Formula & Symmetry & System & Method & Result \\
\hline
orthorhombic RbAs & P212121 & - & HSE06 & calculated least direct gap 1.29 eV; calculated band gap with spin-orbit coupling 1.28 eV \\
orthorhombic YAgInSn & Pmmm & recoil-free γ-ray resonance absorption by tin-119 & r2SCAN & isomer shift against CaSnO3 or SnO2 (Sn) 2.12 mm/s; quadrupole splitting (Sn) -1.96 mm/s; field gradient Vzz (Sn) 23.3 ×10²¹ V/m²; field gradient's asymmetry (Sn) 0.30 \\
monoclinic TlFeVSe3 & P21/m & - & r2SCAN & electron effective mass 6.70 m_e \\
monoclinic KI2 & C2/m & - & r²SCAN+rVV10 & electron effective mass 0.77 m_e \\